Computed values

BEEF-vdW run on orthorhombic Mg₂NiSr (Cmcm) finished: formation energy = -0.13 eV per atom
HSE06+D3(BJ) run on CdI2-type silicon disulfide (P3̄m1) (remark: doubtful: it includes the strain energy of another functional's geometry) finished: formation energy = -0.79 eV per atom [measured: SiS2 (Ibam): formation enthalpy = -250.6 kJ/mol (298 K)]
DFT-LDA run on SnGe2SeTe2 (Cm) (remark: doubtful: it includes the strain energy of another functional's geometry) finished: formation energy = -0.20 eV per atom
r²SCAN+rVV10 run on CoPtIr2Si4 (Pm) (remark: doubtful: it includes the strain energy of another functional's geometry) finished: formation energy = -0.67 eV per atom
RPA@r²SCAN run on tetragonal CrLiNaO₄ (I4̄) finished: formation energy = -1.98 eV per atom
MS1 run on hexagonal InZr₃ (P6₃/mmc) finished: formation energy = -0.29 eV per atom
SevenNet-l3i5 (machine-learned potential) run on rhombohedral C₄Si₃W (R3m) finished: formation energy = 0.00 eV per atom
GGA-PBEsol run on CsSrCaO6I (R3) (remark: doubtful: two programs disagree under PBEsol) finished: formation energy = -1.84 eV per atom